{"formula": "a vacancy of Se beside a vacancy of Se in the same plane in free-standing monolayer InSe", "xc": "rev-vdW-DF2", "favoured charge state q for EF in the middle of the gap [e]": 0.00}
{"formula": "formation of [Cu(NH3)4(H2O)2]²⁺ from [Cu(NH3)3(H2O)2]²⁺ and NH3 in water", "xc": "ωB97M-V/SMD//B3LYP-D4 with no outer waters", "remark": "this method missed its lab check; the method's mean absolute error on like measurements is 8.1 log units", "common logarithm of the equilibrium binding constant at 25 °C": 4.5, "standard reaction Gibbs energy at 25 °C [kJ mol⁻¹]": -25.5}